r2SCAN+rVV10 predicts that HfZr2TaTe2 in P4mm (remark: the magnetic order is undecided) has a net moment of 0.00 μB per atom.

DFT (r2SCAN) predicts that NiK2Se2 in Ibam has a volume of 28.7 Å³ per atom.

DFT (r2SCAN) gives LaKCs2Cl6 in Fm-3m an energy of formation of -2.48 eV per atom.

r2SCAN+D4 predicts that heptasulfur monoxide in Cc has a net moment of 0.00 μB per atom.

r2SCAN+rVV10 gives Pa2RbCsS6 in P4/mmm an energy of formation of -1.82 eV per atom.

DD-r2SCANH predicts that lithium chloride in P63mc has a calculated band gap of 9.61 eV. Measurements on LiCl (rock salt, Fm-3m) find a band gap of 9.4 eV (mostly low-temperature values).

DFT (r2SCAN) predicts that boron monoarsenide in R3m has a bulk modulus of 141 GPa. In the lab, BAs (cubic, F-43m) shows a bulk modulus of 142 GPa (single crystal).

DFT-PBE gives GaPd2Dy in Pnma (remark: 4f levels left out) a calculated band gap of 0.00 eV.